CsInBr3 [P21/c], (010) surface, against: TiO2; band alignment (HSE06, as a correction to r2SCAN+rVV10) (remark: about 0.8 eV less on a face of like energy); HSE06 valence band offset Ev(rutile TiO2) − Ev(material): -2.75 eV; HSE06 minimum band offset relative to rutile TiO2: -2.75 eV